Calculated properties

[r²SCAN] Cd3 S6 Te2 Zn5 in P3m1: electron effective mass = 0.16 m_e
[LDA] Fe2Si in P-3m1, +0.8% uniaxial strain along [0001]: average volume per atom = 10 Å³/atom